compound	symmetry	functional	reflectivity at 450 nm [%]	reflectivity at 550 nm [%]	reflectivity at 633 nm [%]	reflectivity at 650 nm [%]
Cu-Ag-Au compound CuAg4Au4	I4/mmm	r2SCAN	46	76	91	92
Hf-Ag-Zn compound HfAgZn11	C2/m	r2SCAN	61	59	58	58
terbium cobalt silicide TbCoSi	P4/nmm	r2SCAN	39	48	46	46
MgPt6Al8	R-3	r2SCAN	46	39	43	45
Hf2Pt9In	P4/mmm	r2SCAN	61	61	60	59
gold silicide Au4Si	C222_1	r2SCAN	55	65	66	66
BaMgIn2Sn	Imm2	r2SCAN	57	59	54	54
TmSb	Fm-3m	r2SCAN+rVV10	39	39	40	40
Sr-Zn-Bi compound SrZnBi2	I4/mmm	r2SCAN+rVV10	55	43	36	34
SrMgAu2Zn2	P-3m1	r2SCAN	42	67	65	68
L12 Pt3Cu	Pm-3m	r2SCAN	68	75	73	73
SbSe	Imm2	r2SCAN+rVV10	53	44	42	42
yttrium copper gallium germanide Y2Cu4GaGe3	P-4m2	r2SCAN	49	51	50	50
ScCuAu4Zn2	R-3m	r2SCAN	54	57	66	68
scandium cobalt boride ScCo2B6	Immm	r2SCAN	45	47	51	51
La2Pd3Zn6	P-62m	r2SCAN	58	65	67	68